Calculations on O_i near the o-Hf₀.₅Zr₀.₅O₂(100)/a-SiO₂ interface (3.0 Å into the orthorhombic Hf0.5Zr0.5O2 from interface 2, bonded to 1 Hf + 2 Zr at charge +1, bonded to 1 Hf + 2 Zr at charge -2) with HISS (remark: one site in one model; shallow levels aren't counted; includes a wider rearrangement of the stack; the defect moves or rebonds away from this site; its depth differs with its charge) yield a stable charge state with the Fermi level at the VBM of orthorhombic Hf₀.₅Zr₀.₅O₂ of 1 e and a most stable charge state for EF at the conduction band minimum of orthorhombic Hf₀.₅Zr₀.₅O₂ of -2 e.